Calculated properties

amorphous indium gallium zinc oxide with an atomic ratio of In:Ga:Zn = 1:4:1, Ga atom (bonded to 4 O; 2.88 Å from the defect) at an O vacancy holding one H (charge +1; as H on metal; the missing O was bonded to 1 In and 2 Ga; nearest metals Ga at 1.9 Å, In at 2.5 Å, Ga at 2.9 Å, Ga at 2.9 Å and Ga at 3.3 Å)
functional: r2SCAN
remark: not checked against measurements; a learned potential made the glass; without the cell's charged background, about 0.2 eV higher per unit of positive charge; with the core hole its sign may differ
Ga 1s XPS binding energy shift (initial-state approximation) referenced to the mean of all Ga sites in the defect-free film: 0.09 eV
change in the atom's initial-state Ga 1s binding energy on introducing the defect: 0.10 eV

amorphous InGaZnO4 (cooled at 3 K/ps), Ga atom (bonded to 4 O; to 5 O without the defect; 2.13 Å from the defect) at an O vacancy holding one H (charge +1; as H on metal; the missing O was bonded to 2 Ga and 1 Zn; nearest metals Ga at 1.7 Å, Zn at 1.8 Å, Ga at 2.1 Å, Zn at 3.6 Å and In at 3.6 Å)
functional: r2SCAN
remark: not checked against measurements; a learned potential made the glass; includes a lasting rearrangement of the glass; without the cell's charged background, about 0.2 eV higher per unit of positive charge; with the core hole its sign may differ
Ga 1s XPS binding energy shift (initial-state approximation) referenced to the mean of all Ga sites in the defect-free film: 0.19 eV
change in the atom's initial-state Ga 1s binding energy on introducing the defect: 0.25 eV

Ga2O3 in the amorphous state, Ga atom (with a share of the trapped electrons; neighbours O at 1.84, 1.90 and 1.96 Å; nearest metal Ga at 2.46 Å; 4.71 Å from the defect) at an O vacancy holding one H (charge -1; as H on metal; the missing O was bonded to 3 Ga; nearest metals Ga at 1.7 Å, Ga at 1.8 Å, Ga at 2.5 Å, Ga at 3.0 Å and Ga at 3.7 Å)
functional: r2SCAN
remark: not checked against measurements; a learned potential made the glass; metals trap two of the electrons, and in HSE06 such forms are almost never as stable as charge +1; without the cell's charged background, about 0.2 eV higher per unit of positive charge; with the core hole its sign may differ
Ga 1s XPS binding energy shift (initial-state approximation) referenced to the mean of all Ga sites in the defect-free film: -0.09 eV
change in the atom's initial-state Ga 1s binding energy on introducing the defect: -0.35 eV

amorphous Ga-Zn oxide (Ga:Zn = 5:1), Ga atom (bonded to 4 O; 3.27 Å from the defect) at an O vacancy (charge +2; the missing O was bonded to 2 Ga and 1 Zn; nearest metals Ga at 2.0 Å, Zn at 2.4 Å, Ga at 2.9 Å, Ga at 3.0 Å and Ga at 3.1 Å)
functional: r2SCAN
remark: not checked against measurements; a learned potential made the glass; includes a lasting rearrangement of the glass; without the cell's charged background, about 0.2 eV higher per unit of positive charge; with the core hole its sign may differ
Ga 1s XPS binding energy shift (initial-state approximation) referenced to the mean of all Ga sites in the defect-free film: 0.33 eV
change in the atom's initial-state Ga 1s binding energy on introducing the defect: 0.17 eV

amorphous indium gallium zinc oxide with an atomic ratio of In:Ga:Zn = 1:3:2, Ga atom (bonded to 4 O; 2.38 Å from the defect) at an O vacancy (charge +2; the missing O was bonded to 2 In and 1 Ga; nearest metals Ga at 2.0 Å, Ga at 2.4 Å, In at 2.4 Å, In at 3.0 Å and Ga at 3.0 Å)
functional: r2SCAN
remark: not checked against measurements; a learned potential made the glass; includes a lasting rearrangement of the glass; without the cell's charged background, about 0.2 eV higher per unit of positive charge; with the core hole its sign may differ
Ga 1s XPS binding energy shift (initial-state approximation) referenced to the mean of all Ga sites in the defect-free film: -0.10 eV
change in the atom's initial-state Ga 1s binding energy on introducing the defect: -0.03 eV

amorphous indium gallium zinc oxide with an atomic ratio of In:Ga:Zn = 1:2:1, Ga atom (bonded to 4 O; 3.88 Å from the defect) at interstitial H (charge +1; as a hydroxyl; nearest metals Ga at 2.5 Å, Ga at 2.5 Å, In at 2.6 Å, Ga at 2.9 Å and Ga at 3.3 Å)
functional: r2SCAN
remark: not checked against measurements; a learned potential made the glass; without the cell's charged background, about 0.2 eV higher per unit of positive charge; with the core hole its sign may differ
Ga 1s XPS binding energy shift (initial-state approximation) referenced to the mean of all Ga sites in the defect-free film: 0.10 eV
change in the atom's initial-state Ga 1s binding energy on introducing the defect: 0.06 eV

amorphous indium gallium zinc oxide with an atomic ratio of In:Ga:Zn = 1:1:2, Ga atom (bonded to 4 O; 3.61 Å from the defect) at an O vacancy holding two H (charge 0; as two H on metals; the missing O was bonded to 1 In and 3 Zn; nearest metals Zn at 1.8 Å, In at 2.1 Å, Zn at 2.1 Å, Zn at 2.6 Å and Zn at 3.5 Å)
functional: r2SCAN
remark: not checked against measurements; a learned potential made the glass; with the core hole its sign may differ
Ga 1s XPS binding energy shift (initial-state approximation) referenced to the mean of all Ga sites in the defect-free film: -0.26 eV
change in the atom's initial-state Ga 1s binding energy on introducing the defect: -0.06 eV

amorphous oxide of In and Ga in the atomic ratio 1:1, Ga atom (bonded to 4 O; 3.04 Å from the defect) at an O vacancy holding two H (charge 0; as two H on metals; the missing O was bonded to 2 In and 1 Ga; nearest metals Ga at 1.9 Å, In at 2.1 Å, In at 2.2 Å, Ga at 3.6 Å and In at 3.7 Å)
functional: r2SCAN
remark: not checked against measurements; a learned potential made the glass; with the core hole its sign may differ
Ga 1s XPS binding energy shift (initial-state approximation) referenced to the mean of all Ga sites in the defect-free film: 0.00 eV
change in the atom's initial-state Ga 1s binding energy on introducing the defect: -0.12 eV

amorphous In-Ga-Zn oxide (In:Ga:Zn = 2:1:1), Ga atom (bonded to 4 O; 2.31 Å from the defect) at an O vacancy (charge +2; the missing O was bonded to 1 In and 2 Ga; nearest metals Ga at 2.3 Å, In at 2.5 Å, Ga at 2.6 Å, In at 3.1 Å and In at 3.6 Å)
functional: r2SCAN
remark: not checked against measurements; a learned potential made the glass; without the cell's charged background, about 0.2 eV higher per unit of positive charge; with the core hole its sign may differ
Ga 1s XPS binding energy shift (initial-state approximation) referenced to the mean of all Ga sites in the defect-free film: -0.09 eV
change in the atom's initial-state Ga 1s binding energy on introducing the defect: 0.00 eV

amorphous In-Ga oxide (In:Ga = 1:5), Ga atom (bonded to 4 O; 3.94 Å from the defect) at an O vacancy (charge 0; the missing O was bonded to 1 In and 3 Ga; nearest metals Ga at 1.3 Å, In at 2.2 Å, Ga at 2.4 Å, Ga at 3.0 Å and In at 3.5 Å)
functional: r2SCAN
remark: not checked against measurements; a learned potential made the glass; with the core hole its sign may differ
Ga 1s XPS binding energy shift (initial-state approximation) referenced to the mean of all Ga sites in the defect-free film: 0.21 eV
change in the atom's initial-state Ga 1s binding energy on introducing the defect: 0.05 eV

amorphous indium gallium zinc oxide with an atomic ratio of In:Ga:Zn = 4:2:3, Ga atom (bonded to 4 O; 2.79 Å from the defect) at interstitial H (charge +1; as a hydroxyl; nearest metals In at 2.6 Å, In at 2.6 Å, In at 2.7 Å, Ga at 2.8 Å and In at 3.0 Å)
functional: r2SCAN
remark: not checked against measurements; a learned potential made the glass; without the cell's charged background, about 0.2 eV higher per unit of positive charge; with the core hole its sign may differ
Ga 1s XPS binding energy shift (initial-state approximation) referenced to the mean of all Ga sites in the defect-free film: -0.34 eV
change in the atom's initial-state Ga 1s binding energy on introducing the defect: 0.19 eV